Calculated properties

La3CaSe4 in Cmmm, V_La^{0} (site 2 of 2), supercell of 32 atoms by DFT-PBEsol → DOS near EF (about ±0.4 eV) 0.468 states/eV per atom